First-principles data

Calculations on a Na-on-Fe substitution in FePt3 (P4/mmm) (1/8 substitution) with r²SCAN yield a substitution energy of 0.54 eV.
Calculations on As substituting for S (site 3 of 3) in Y3NiAlS7 (P63) (1 in 14) with SCAN+rVV10 (remark: doubtful: it includes the strain energy of another functional's geometry) yield a substitution energy of 2.38 eV.
With LDA, we obtain for Sn substituting for Bi in a sheet of SiBiTe3 (1 in 6) (remark: doubtful: it includes the strain energy of another functional's geometry) a substitution energy of 0.20 eV.
With HSE06, we obtain for a Ga-on-Al substitution in Ti2Cu3Al (P6_3/mmc) (1/6 substitution) a substitution energy of -0.04 eV.
Calculations on Br substituting for Cl (next to 5 Ag and 1 Na) in NaAg2Cl3 (I4/mmm) (1 in 15) with SCAN (remark: doubtful: it includes the strain energy of another functional's geometry) yield a substitution energy of 0.25 eV.
With PBEsol, we obtain for Zr substituting for Nb (4-fold site) in NaNb3O8 (Pmmn) (1 in 12) a substitution energy of 0.78 eV.
Calculations on Sn substituting for Bi in Sr2HgPBi (P-1) (1 in 6) with SOGGA (remark: doubtful: it includes the strain energy of another functional's geometry) yield a substitution energy of 0.42 eV.
With OFR2, we obtain for Co substituting for Au (6-fold site) in Au2BrI (Cmme) (1 in 16) (remark: doubtful: it includes the strain energy of another functional's geometry) a substitution energy of 0.90 eV.
Calculations on Pt substituting for Pd in Pd2AgZn (Fm-3m) (1 in 16) with MACE-MPA-0 (machine-learned potential) yield a substitution energy of 0.18 eV.
Calculations on an Al-on-B substitution in BaSb2B2O7 (R32) (1/6 substitution) with HSE06 (remark: doubtful: the cell isn't fully relaxed) yield a substitution energy of -1.47 eV.
With MACE-MPA-0 (machine-learned potential), we obtain for Ti substituting for Fe in L12 Fe3Pt (Pm-3m) (1 in 24) a substitution energy of -1.41 eV.
With r²SCAN, we obtain for a Sn-on-Al substitution (site 1 of 3) in WAl5 (P6_322) (1/30 substitution) a substitution energy of 1.71 eV.
Calculations on a Ge-on-In substitution (site 1 of 2) in Y3Sc3In2N8 (Pm) (1/4 substitution) with HSE06 (remark: doubtful: it includes the strain energy of another functional's geometry) yield a substitution energy of 1.25 eV.
Calculations on Nb substituting for Ta in TaVN (P3m1) (1 in 9) with HSE06 yield a substitution energy of 0.01 eV.
With PBEsol, we obtain for a Hf-on-Zr substitution in Zr4NiCu (I422) (1/16 substitution) a substitution energy of 0.03 eV.
Calculations on Sb substituting for Lu in M-type LuTaO4 (C2/c) (1 in 4) with r²SCAN yield a substitution energy of 7.53 eV.